DFT results

Fe4CoNiB4 (C2/m)
functional: PBEsol+SOC
remark: doubtful: it includes the strain energy of another functional's geometry
ΔH_mix relative to Fe2NiB2 (Cmmm) and Fe2CoB2 (Cmmm): 4.009 meV/atom